[PET-OMat-S (machine-learned potential)] Y2Co2Ga (P4/mbm): elastic constant C44 = 45.99 GPa, maximum phonon frequency at Γ (simulation cell) = 244.2 cm^-1, Poisson's ratio ν_H in the Hill approximation = 0.303, longitudinal sound velocity v_l (polycrystalline) = 4.613 km s⁻¹, polycrystalline shear wave velocity = 2.450 km s⁻¹, θ_D from the mean sound velocity = 308.0 K
[MACE-MPA-0 (machine-learned potential)] NbNiSi (P4/nmm): elastic constant C44 = 105.1 GPa, Poisson's ratio ν_H in the Hill approximation = 0.298, longitudinal sound velocity v_l (polycrystalline) = 6.828 km s⁻¹, polycrystalline shear wave velocity = 3.662 km s⁻¹, θ_D from the mean sound velocity = 508.2 K
[PET-MAD-S 1.6 (machine-learned potential)] ScInAl2N4 (R-3m): elastic constant C44 = 140.4 GPa, Poisson's ratio ν_H in the Hill approximation = 0.224
[SevenNet-0 (machine-learned potential)] NiSnSb2 (P3m1) (remark: doubtful: it relaxed to a cell whose proportions differ from the given one's by over 8%): elastic constant C44 = 2.76 GPa, Poisson's ratio ν_H in the Hill approximation = 0.445, longitudinal sound velocity v_l (polycrystalline) = 3.082 km s⁻¹, polycrystalline shear wave velocity = 0.975 km s⁻¹, θ_D from the mean sound velocity = 107.9 K
[MACE-MPA-0 (machine-learned potential)] MnPd4Cu4 (I4/mmm): elastic constant C44 = 87.19 GPa, Poisson's ratio ν_H in the Hill approximation = 0.324, longitudinal sound velocity v_l (polycrystalline) = 4.770 km s⁻¹, polycrystalline shear wave velocity = 2.434 km s⁻¹, θ_D from the mean sound velocity = 338.0 K
[GGA-PBEsol] Bi12SnO20 (I23): elastic constant C44 = 26.58 GPa, Poisson's ratio ν_H in the Hill approximation = 0.255
[PET-MAD-S 1.6 (machine-learned potential)] YSc2In2N5 (R3m): elastic constant C44 = 106.0 GPa, Poisson's ratio ν_H in the Hill approximation = 0.229
[PET-OMat-S (machine-learned potential)] Hf2PSe (R3m): elastic constant C44 = 84.27 GPa, Poisson's ratio ν_H in the Hill approximation = 0.287
[MACE-MPA-0 (machine-learned potential)] Ta3W4Mo2 (P-3m1): elastic constant C44 = 128.6 GPa, Poisson's ratio ν_H in the Hill approximation = 0.342, longitudinal sound velocity v_l (polycrystalline) = 5.352 km s⁻¹, polycrystalline shear wave velocity = 2.622 km s⁻¹, θ_D from the mean sound velocity = 343.5 K
[PET-MAD-S 1.6 (machine-learned potential)] InBP2 (R3m): elastic constant C44 = 38.01 GPa, Poisson's ratio ν_H in the Hill approximation = 0.285, Vickers hardness H_V from an empirical formula = 6.755 GPa, longitudinal sound velocity v_l (polycrystalline) = 5.881 km s⁻¹, polycrystalline shear wave velocity = 3.224 km s⁻¹, θ_D from the mean sound velocity = 407.6 K
[PET-OMat-S (machine-learned potential)] Co8ZnCdSi6 (R3): elastic constant C44 = 78.21 GPa, maximum phonon frequency at Γ (simulation cell) = 413.7 cm^-1, ΔH_mix relative to Co4ZnSi3 (R3) and Co4CdSi3 (R3) = 5.061 meV/atom, Poisson's ratio ν_H in the Hill approximation = 0.310, longitudinal sound velocity v_l (polycrystalline) = 6.289 km s⁻¹, polycrystalline shear wave velocity = 3.300 km s⁻¹
[PET-OMat-S (machine-learned potential)] CoNi5 (P-6m2): elastic constant C44 = 61.63 GPa, Poisson's ratio ν_H in the Hill approximation = 0.316, longitudinal sound velocity v_l (polycrystalline) = 5.842 km s⁻¹, polycrystalline shear wave velocity = 3.028 km s⁻¹, θ_D from the mean sound velocity = 456.4 K